Computed values

Formula, Functional, Remark, "Formation energy referenced to gas-phase H2O, CH4, HF and H2 [eV]"
adsorbed CF3C(O)CCO on Ir(211), rev-vdW-DF2, this method missed its lab check, 6.14